Formula, Space group, Functional, Result, observed
tetragonal Ti2CrAl, "P4/mmm, #123", r2SCAN meta-GGA, mean atoms-in-molecules (AIM) basin volume for Ti 11.7 Å³; mean atoms-in-molecules (AIM) basin volume for Cr 17.3 Å³; mean atoms-in-molecules (AIM) basin volume for Al 19.8 Å³, -
monoclinic TiVS4, "C2/m, #12", r2SCAN+rVV10, lightness (L*) 71; a* -3; CIELAB yellow-blue coordinate b* 17; chroma in the CIE L*a*b* colour space 17, -
rhombohedral Cs2Ti2S9, "R3, #146", r2SCAN+rVV10, mean atoms-in-molecules (AIM) basin volume for Cs 37.8 Å³; mean atoms-in-molecules (AIM) basin volume for Ti 8.9 Å³; mean atoms-in-molecules (AIM) basin volume for S 27.9 Å³, -
cubic ordered Cu3I0.5Br0.5O4, "Fm-3m, #225", r2SCAN meta-GGA, Cu 3d PDOS per atom integrated over occupied states 9.2; DOS-weighted average of E − E_VBM over occupied Cu 3d states -2.73 eV; I 5p PDOS per atom integrated over occupied states 2.4; DOS-weighted average of E − E_VBM over occupied I 5p states -6.60 eV; Br 4p PDOS per atom integrated over occupied states 5.7; DOS-weighted average of E − E_VBM over occupied Br 4p states -2.36 eV, -
rhombohedral Sr3Ag2In7, "R-3m, #166", r2SCAN meta-GGA, lightness (L*) 84; a* 1; CIELAB yellow-blue coordinate b* 2; chroma in the CIE L*a*b* colour space 2, -
monoclinic Y6CP2Te3, "C2/m, #12", r2SCAN meta-GGA, nearest-neighbour bond length d(Y–C) 2.58 Å; nearest-neighbour bond length d(Y–P) 2.80 Å; nearest-neighbour bond length d(Y–Te) 3.08 Å, -
C15H12BrNO, P21, r2SCAN+rVV10, nearest-neighbour bond length d(H–N) 1.01 Å; nearest-neighbour bond length d(C–H) 1.08 Å; nearest-neighbour bond length d(C–O) 1.24 Å; minimum C–C interatomic distance 1.34 Å; nearest-neighbour bond length d(C–N) 1.36 Å; nearest-neighbour bond length d(C–Br) 1.91 Å, -
Rb4PuF10, P4/m, r2SCAN shifted to the HSE06 gap, static index of refraction (electronic only) 1.50; ion-clamped dielectric constant 2.24; RI at 589 nm 1.51; birefringence Δn at long wavelengths 0.067; birefringence at a wavelength of 589 nm 0.078; Abbe number (ν_d) 38, -
cubic Li3Bi, -, GW (G₀W₀@r2SCAN), calculated VBM–CBM gap 1.19 eV, band gap 0.7 eV (thermal gap)
orthorhombic Y2Ni9In, "Cmmm, #65", r2SCAN meta-GGA, mean atoms-in-molecules (AIM) charge on Y 1.72 e; mean atoms-in-molecules (AIM) charge on Ni -0.40 e; mean atoms-in-molecules (AIM) charge on In 0.12 e, -
tetragonal Mn2MoAl, "P4/mmm, #123", r2SCAN meta-GGA, magnetic polarization J 1.07 T; electron spin polarisation at ε_F 42 %, -
orthorhombic Zr2Cu2Ga, "Immm, #71", r2SCAN meta-GGA, "free-carrier plasma frequency 4.18 eV; root-mean-square Fermi velocity 3.94 ×10⁵ m/s; interconnect figure of merit ρλ 12.2 ×10⁻¹⁶ Ω m²; smallest principal plasma frequency 3.62 eV; ω_p,max 4.66 eV; ρ_0λ along the best axis 10.0 ×10⁻¹⁶ Ω m²", -
orthorhombic Ca2NiAg, "Amm2, #38", r2SCAN meta-GGA, ε_2^inter(0.5 eV) 29; ε_2^inter(0.75 eV) 38; ε_2^inter(1 eV) 26; ε_2^inter(1.25 eV) 22; ε_2^inter(1.5 eV) 20; ε_2^inter(2 eV) 15, -
monoclinic C2H6Ag2N12, "C2/c, #15", r2SCAN+rVV10, first-order pressure coefficient of the electronic gap -80.3 meV/GPa; calculated dE_g/d ln V 1.93 eV; calculated volume deformation potential of the minimum direct band gap 0.58 eV; bulk modulus 24.0 GPa, -
orthorhombic Pd8AlSb2, "Immm, #71", r2SCAN meta-GGA, "free-carrier plasma frequency 4.52 eV; root-mean-square Fermi velocity 6.54 ×10⁵ m/s; interconnect figure of merit ρλ 16.5 ×10⁻¹⁶ Ω m²; smallest principal plasma frequency 3.84 eV; ω_p,max 5.14 eV; ρ_0λ along the best axis 13.1 ×10⁻¹⁶ Ω m²", -
orthorhombic ScTi3, "Pmm2, #25", r2SCAN meta-GGA, largest sphere-integrated spin magnetic moment 0.47 μ_B, -
hexagonal KCr3Se3, "P6_3/m, #176", r2SCAN meta-GGA, V_zz at the K nucleus 0.66 ×10²¹ V/m²; asymmetry parameter of the electric field gradient at K 0.00; modulus of the potassium nuclear quadrupole coupling e²Qq/h 0.966 MHz; maximum potassium nuclear quadrupole resonance (NQR) frequency 0.483 MHz; V_zz at the Cr nucleus 2.82 ×10²¹ V/m²; asymmetry parameter of the electric field gradient at Cr 0.83, -
K3CaIrO6, R-3c, r2SCAN meta-GGA, nearest-neighbour bond length d(Ir–O) 1.91 Å; nearest-neighbour bond length d(Ca–O) 2.32 Å; nearest-neighbour bond length d(K–O) 2.76 Å, -
orthorhombic WIr2Zn2, "Cmmm, #65", r2SCAN meta-GGA, ρλ product along the least favorable axis 15.7 ×10⁻¹⁶ Ω m², -
Y8SbP3Te4, R-3m, r2SCAN+rVV10, unscreened intraband plasma energy 3.30 eV; lowest unscreened intraband plasma energy over electric-field directions 2.45 eV; lowest plasmon energy 16.06 eV; solar energy absorption of an opaque layer 63 %; daylight transmittance of a 10 nm film 53 %; bandwidth of hyperbolic dispersion 0.25 eV, -
MnPd5Cu4, P4/mmm, r2SCAN meta-GGA, partial DOS of Mn 3d states at E_F per eV and Mn atom 0.17; partial DOS of Pd 4d states at E_F per eV and Pd atom 0.22; partial DOS of Cu 3d states at E_F per eV and Cu atom 0.23, -
triclinic K2BiHCl6, "P1, #1", r2SCAN+rVV10, mean atoms-in-molecules (AIM) charge on K 0.87 e; mean atoms-in-molecules (AIM) charge on Bi 1.73 e; mean atoms-in-molecules (AIM) charge on H 0.43 e; mean atoms-in-molecules (AIM) charge on Cl -0.65 e, -
monoclinic C10H6B2N4F4, "C2/m, #12", r2SCAN+rVV10, electron band mass 4.00 mₑ, -
monoclinic CoAu5Zn6, "C2/m, #12", r2SCAN meta-GGA, total magnetic moment per atom 0.00 μ_B/atom, -